DFT results

Within DFT (r2SCAN), FeNi₂Pt (space group No. 47) is found to have a D(E) averaged from about 0.2 eV below to about 0.2 eV above EF of 0.775 states/eV per atom, a Fermi velocity averaged over the Fermi surface of 3.418 10⁵ m/s, a near-EF spin polarization of -58.13 % and a maximum site-projected spin moment of 3.136 μ_B.

Within DFT-PBE, AuGaAl (space group No. 216) is found to have a D(E) averaged from about 0.2 eV below to about 0.2 eV above EF of 0.293 states/eV per atom and a Fermi velocity averaged over the Fermi surface of 11.41 10⁵ m/s.

Cd3ZnTe4 (space group Cm) (+3% biaxial strain in the (001) plane) was studied in bond-order (force field), where its atomic volume equals 33 Å³/atom.

Within PBE+D2, MnNi₂Sb (space group No. 131) (remark: not the ground state) is found to have a D(E) averaged from about 0.4 eV below to about 0.4 eV above EF of 0.598 states/eV per atom, a near-EF spin polarization of -10.97 % and a maximum site-projected spin moment of 3.463 μ_B.